DFT results

Crystal  Space group  Case  Theory  Result
rhombohedral LaFeO3  R-3c  -  r2SCAN+U, averaged at 300 K  mean hole mass 1.09 mₑ
AuCrSeS  R3m  transition: Néel  r2SCAN fit to orders  Curie-Weiss temperature by the fit to orders 128 K; magnon bandwidth by the fit to orders 43 meV; magnon speed by the fit to orders 2.2 km/s
Si6IBr  Pm  no spin  r2SCAN+D4  formation energy -0.16 eV per atom
PdTe<sub>5</sub>  P-3m1  -  PBEsol  volume 27.3 Å³ per atom
Sc2TcZn  Fm-3m  -  phonons alone in PBEsol, at 300 K  mean free path of electrons at 300 K 5.0 nm
LuRhZn<sub>4</sub>  P-6m2  -  a learned potential, which relaxed it where DFT didn't  volume, as a learned potential alone relaxes it 16.28 Å³ per atom; formation energy, as a learned potential alone relaxes it -0.433 eV per atom; energy above rivals, as a learned potential alone relaxes it 56 meV per atom
Hf2Zr3Ir3N  Cmcm  -  r2SCAN  density 13.31 g/cm³; energy above competing phases 68 meV/atom; cohesive energy 7.33 eV/atom; states at Fermi level 0.74 per eV per atom
MgAsSe<sub>2</sub>I  C2/m  -  r2SCAN+rVV10  formation energy -0.71 eV per atom